Mo(321) with adsorbed CH2CCH2 by detailed balance with unit sticking on optB88-vdW//rev-vdW-DF2 (remark: the same calculation in rev-vdW-DF2 missed its lab check on binding energies) → log10(k_des/s⁻¹) at 200 °C -12.4, log10(k_des/s⁻¹) at 300 °C -7.1, log10(k_des/s⁻¹) at 400 °C -3.5